{"compound": "cubic VC", "method": "PBEsol+DMFT", "maximum dynamically screened moment of a d shell in the paramagnetic state [Bohr magnetons]": 0.108, "maximum instantaneous local moment of a d shell [Bohr magnetons]": 1.723, "quasiparticle mass enhancement factor m*/m_b": 1.184}
{"compound": "F5 Li1 O1 Rb2 Zr1", "space_group": "No. 107", "method": "SevenNet-l3i5 (machine-learned potential)", "lowest optical-branch frequency at the BZ center (negative for an imaginary mode) [cm⁻¹]": 60.17}
{"compound": "SnGe8Si3", "space_group": "P3m1", "method": "r2SCAN", "ΔH_f [eV/atom]": 0.1}
{"compound": "Al2 Ga1 N4 Y1", "space_group": "No. 6", "method": "HSE06", "theoretical electronic band gap [eV]": 3.4}
{"compound": "Ag1 Ca1 In2", "space_group": "No. 160", "method": "PBEsol", "average volume per atom [Å³ per atom]": 25}
{"compound": "Au2 Pt1 Zn1", "space_group": "No. 119", "method": "HSE06", "average volume per atom [Å³ per atom]": 16}
{"compound": "C1 Cr1 Fe2 Sn1", "space_group": "No. 123", "system": "-1.5% uniaxial strain along [001]", "method": "HSE06", "remark": "doubtful; without LO-TO splitting", "ω_max(Γ) [cm⁻¹]": 582}
{"compound": "Ba1 Cu1 P1", "space_group": "No. 109", "method": "PET-OMat-S (machine-learned potential)", "incompressibility [GPa]": 58}